Compound	System	Theory	Remark	Result
Hf0.5Zr0.5O2:Ga (Pca2₁, 12.5% cation-site substitution, 3.12% of O sites vacant for charge balance)	coherently strained (001) film, 0% biaxial, disorder represented by one Hf14Zr14Ga4O62 quasirandom cell, single ferroelectric domain, 1-axis long, 3-axis parallel to the fluorite-referenced polarization	PBEsol	not checked against measurements	piezoelectric tensor element e33 -1.29 C m⁻²; piezoelectric tensor element e31 -1.29 C m⁻²; piezoelectric tensor element e32 -1.51 C m⁻²; piezoelectric tensor element e15 -0.12 C m⁻²; piezoelectric tensor element e24 0.63 C m⁻²
wurtzite-structure AlN containing 16.7 at.% calcium and 16.7 at.% tin relative to total cations	fully relaxed, single Al32Ca8Sn8N48 SQS, single domain	r2SCAN+rVV10	not checked against measurements	piezoelectric tensor element e33 1.39 C m⁻²; piezoelectric tensor element e31 -0.65 C m⁻²; piezoelectric tensor element e15 -0.38 C m⁻²; e31,eff of a substrate-clamped thin film -1.19 C m⁻²
polar orthorhombic (Pca21) Hf0.5Zr0.5O2 with Sc on 6.25% of the cation sites and Ta on 6.25% of the cation sites	fully relaxed, one Hf14Zr14Sc2Ta2O64 special quasirandom structure (SQS), single-domain, x_1 along the long axis and x_3 along P, with P referenced to fluorite	r²SCAN	not checked against measurements	piezoelectric tensor element e33 -1.38 C m⁻²; piezoelectric tensor element e31 -2.07 C m⁻²; piezoelectric tensor element e32 -1.67 C m⁻²; piezoelectric tensor element e15 -0.34 C m⁻²; piezoelectric tensor element e24 0.67 C m⁻²
ZrO2 (Pca2₁) doped with Ge at 6.25% of the cation sublattice	coherently strained (001) film, +2% biaxial, disorder represented by one Zr30Ge2O64 quasirandom cell, single ferroelectric domain, 1-axis long, 3-axis parallel to the fluorite-referenced polarization	LDA	not checked against measurements	piezoelectric tensor element e33 -2.31 C m⁻²; piezoelectric tensor element e31 -2.37 C m⁻²; piezoelectric tensor element e32 -1.97 C m⁻²; piezoelectric tensor element e15 -0.45 C m⁻²; piezoelectric tensor element e24 0.87 C m⁻²
polar orthorhombic (Pca21) Hf0.5Zr0.5O2 with Y on 3.12% of the cation sites, Gd on 3.12% of the cation sites and compensating vacancies on 1.56% of the O sites	stress-free, one quasi-random Hf15Zr15YGdO63 cell, single domain, axis 1 the long one and 3 along the polarization as counted from fluorite	PBEsol	not checked against measurements	piezoelectric tensor element e33 -1.38 C m⁻²; piezoelectric tensor element e31 -1.26 C m⁻²; piezoelectric tensor element e32 -1.53 C m⁻²; piezoelectric tensor element e15 -0.19 C m⁻²; piezoelectric tensor element e24 0.68 C m⁻²
Sn-substituted wurtzite ZnO (cation-site fraction 4.17%) with compensating cation vacancies (cation-site fraction 4.17%)	fully relaxed, single Zn44Sn2O48 SQS, single domain	PBEsol	not checked against measurements; the gap is narrow, which makes responses unsure	piezoelectric tensor element e33 2.04 C m⁻²; piezoelectric tensor element e31 -0.43 C m⁻²; piezoelectric tensor element e15 -0.43 C m⁻²; e31,eff of a substrate-clamped thin film -1.60 C m⁻²
w-ZnO:Be with Be at 50% of cation sites	fully relaxed, single Zn24Be24O48 SQS, single domain	LDA	not checked against measurements; functionals disagree widely	piezoelectric tensor element e33 0.83 C m⁻²
wurtzite AlN with Ca on 16.7% of the cation sites and Zr on 16.7% of the cation sites	(0001) film at 0% biaxial strain, one quasi-random Al32Ca8Zr8N48 cell, single domain	r²SCAN	not checked against measurements	piezoelectric tensor element e33 1.67 C m⁻²; piezoelectric tensor element e31 -0.75 C m⁻²; piezoelectric tensor element e15 -0.31 C m⁻²; e31,eff of a substrate-clamped thin film -1.60 C m⁻²